## HgSnCs2Br6 (Fm-3m), neutral Sn(i), 40-atom simulation cell
Hartree-Fock results
remark: doubtful
net magnetic moment of the simulation cell (spin only): 2 μ_B

## AlPtCoTi (R3m), Nb(Ti), 1 in every 8 substituted
HSE06 results
remark: doubtful
net magnetic moment of the simulation cell (spin only): 0.250 μ_B
largest on-site spin moment: 1.845 μ_B

## PtS (P4_2/m), Co(Pt) (site 3 of 3), with 12.5% cobalt
PBEsol results
net magnetic moment of the simulation cell (spin only): 0.970 μ_B
largest on-site spin moment: 0.846 μ_B

## AlGa4Sb5 (Cm), neutral V(Ga) (site 2 of 4), 30-atom simulation cell
r2SCAN+rVV10 results
net magnetic moment of the simulation cell (spin only): 1 μ_B
largest on-site spin moment: 0.120 μ_B